Calculated properties

At the r2SCAN+rVV10 level, Br-exchanged Ge(110):H (one H per top Ge atom) with 4.4 H per nm² converted to Br (surface unit cell of 1.36 nm²) shows a ⟨q_Bader⟩ before modification, surface Ge sites taking up 1 added Br of 0.31 e, a mean Bader charge of surface Ge bonded to 1 added Br, after modification of 0.37 e, a mean d(Ge–Ge) of intact back bonds, pre-modification, surface Ge receiving 1 added Br of 2.433 angstrom and an avg. Ge-Ge back bond length, modified surface, intact bonds, surface Ge with 1 added Br of 2.425 angstrom.
According to r2SCAN+rVV10, GaN(0001), with three F for every four top Ga atoms, after replacing 2.9 N per nm² by 3 F each (1.05 nm² cell) (remark: a rebuilt layer, which a real surface needn't reach; the polar slab has an unscreened field) has a ⟨q_Bader⟩ before modification, surface Ga sites taking up 1 added F of 1.73 e, a mean Bader charge of surface Ga bonded to 1 added F, after modification of 1.80 e, an average bond length d_avg of unbroken back bonds to F and N (pre-modification, surface Ga that bonds to 1 added F) of 1.968 angstrom and a mean interatomic distance along the retained back-bonds between surface Ga bound to 1 newly introduced F and its F and N neighbours, following modification of 1.999 angstrom.
According to r2SCAN+rVV10, F-adsorbed Ru(10-10) (θ = 13.1 F/nm², initially adsorbate-free surface) (surface unit cell of 0.92 nm²) (remark: r2SCAN+rVV10's magnetism here may be an artefact) has a ⟨q_Bader⟩ before modification, surface Ru sites taking up 1 added F of -0.03 e, a mean Bader charge of surface Ru bonded to 1 added F, after modification of 0.28 e, a mean d(Ru–Ru) of intact back bonds, pre-modification, surface Ru receiving 1 added F of 2.642 angstrom and an avg. Ru-Ru back bond length, modified surface, intact bonds, surface Ru with 1 added F of 2.645 angstrom.
At the r2SCAN+rVV10 level, initially pristine α-MoO3(010) with HBr adsorbed at 10.8 nm⁻² (surface unit cell of 1.29 nm²) (remark: a rebuilt layer, which a real surface needn't reach; the slab may be too thin) shows a pre-modification mean Bader charge, lifted surface Mo bonded to 3 added Br of 2.80 e, an average Bader charge after modification on lifted surface Mo bonded to 3 added Br of 2.35 e, an avg. Mo–O backbond length, pre-modification (only bonds left intact, raised surface Mo with 3 added Br attached) of 2.180 angstrom and an average length of the remaining back bonds to O on the modified surface, for lifted surface Mo binding 3 added Br of 1.708 angstrom.
According to r2SCAN+rVV10, diamond(111), with one H on each top C atom, after adsorbing 2.3 HF per nm² (surface unit cell of 0.88 nm²) (remark: a rebuilt layer, which a real surface needn't reach) has a ⟨q_Bader⟩ before modification, surface C sites taking up 1 added F of 0.02 e, a mean Bader charge of surface C bonded to 1 added F, after modification of 0.34 e, a mean d(C–C) of intact back bonds, pre-modification, surface C receiving 1 added F of 1.532 angstrom and an avg. C-C back bond length, modified surface, intact bonds, surface C with 1 added F of 1.575 angstrom.